PET-OMAD-S (machine-learned potential) predicts that PtSi4 (Ccce) (pressure: 7.5 GPa) has a V/N of 14.4 A^3/atom.
DFT (PBEsol) gives Cu2BiSbS2F4 (Amm2) a ΔHf of -1.27 eV atom⁻¹.
r2SCAN meta-GGA gives PdPt2 (C2/m) a V/N of 15.2 A^3/atom.
MACE-MPA-0 (machine-learned potential) gives In7P2As2Sb3 (R3m) (remark: without LO-TO splitting) a highest optical phonon frequency at Γ of 288 1/cm.